1. PuTh2Sr3N6 in C2/m, No. 12: r2SCAN volume 17.7 Å³/atom
2. ZrCsF5 in P4/mmm, No. 123: r2SCAN volume 21.9 Å³/atom